Computed values

* InGaZnO4 (P2/m), Al on Zn's site next to Li on Zn's site, an ordered alloy: HSE06 hybrid DFT transition level ε(0/+) measured from the VBM 0.21 eV, transition level ε(0/+) measured down from the CBM 2.77 eV
* Ba2AsSe3Br (Pnma), substitutional N impurity at the Se site, Wyckoff position 8d at (0.21, 0.0, 0.42): r2SCAN+rVV10 with HSE06 band edges emission linewidth at room temperature for electron capture by the 0 charge state 0.38 eV
* TaLi5O5 (C2/m), vacancy on the Li sublattice, 2a site at (0, 0, 0): r2SCAN with HSE06 band edges emission linewidth at room temperature for electron capture by the 0 charge state 0.78 eV
* WO3 (Pbcm), (010) surface plane, O termination above W: r2SCAN meta-GGA direction-averaged surface stress (tensile positive) 3.6 N/m
* VTc (Pm-3m), (100) surface, ending in Tc over V: r2SCAN meta-GGA electron work function 3.9 eV
* Ca2Se3O8 (P-1), substitutional La impurity at the Ca site, Wyck. 2i, x/a = 0.26, y/b = 0.54, z/c = 0.65: r2SCAN with HSE06 band edges ZPL energy for hole capture by the -1 charge state 2.97 eV, lattice relaxation energy for hole capture by the -1 charge state 1.03 eV, ⟨ħω⟩ (h⁺ capture, initial q = -1) 57 meV, classical energy barrier for hole capture by multiphonon emission at charge -1 0.90 eV, emission peak energy for radiative hole capture in charge state -1 1.93 eV, emission linewidth at room temperature for hole capture by the -1 charge state 0.64 eV
* monoclinic ZrO2 (P21/c), substitutional Al impurity at the Zr site complexed with a substitutional Ga impurity at the Zr site: r2SCAN meta-GGA transition level ε(2-/0) measured from the VBM 0.85 eV
* Fe8V4Tb (I4/mmm), (100) surface plane, half a layer of V termination above Fe: r2SCAN meta-GGA electron work function 4.4 eV
* V5Ti3MgO16 (P1): r2SCAN meta-GGA heat of formation -2.9 eV per atom
* C15 Cu2Mg, (111) surface plane, half a layer of Mg termination above Cu: r2SCAN meta-GGA electron work function 3.9 eV
* MoDyB4 (Pbam), (100) surface plane, B (out of DyMoB) termination above B, DyMoB (out of DyMoB2) and B, from the bulk band edges: r2SCAN meta-GGA (remark: 4f levels left out) electron affinity χ 4.2 eV
* Tc2O3Cl4 (C2/m): r2SCAN+rVV10 interlayer spacing in the crystal 7.40 Å, minimum interlayer atom–atom distance 3.53 Å
* Y5Ge3 (P63/mcm), neutral Ge vacancy, Ge-rich: r2SCAN meta-GGA energy of formation 3.7 eV
* RhPS (Pca21), (010) surface, ending in S over Rh: r2SCAN meta-GGA occupied surface-state level above the bulk VBM 0.18 eV, E_CBM − E_SS (lowest unoccupied surface state) 0.41 eV, direction-averaged surface stress (tensile positive) 1.7 N/m
* PbPdYb (P-62m), (11-20) surface plane, 2 Pd (out of 3 Pd) termination above Yb and, on the other side, Pd (out of 3 Pd) termination above 2 Pb: r2SCAN meta-GGA mean E_surf 0.99 J m⁻², average tensile surface stress (τ_11 + τ_22)/2 0.6 N/m
* La4PtAu3 (Pmm2), (010) surface, ending in La2Au2 over La2PtAu and, on the other side, ending in La2PtAu over La2Au2: r2SCAN meta-GGA mean E_surf 0.97 J m⁻², average tensile surface stress (τ_11 + τ_22)/2 1.0 N/m